Calculated properties

r²SCAN gives CdBeGe2P4 in I-4, #82 an average electron effective mass of 0.27 m_e. HSE06 gives Cd5S2Se3 in R3m (+1% biaxial strain in the (0001) plane) a theoretical VBM–CBM gap of 1.54 eV.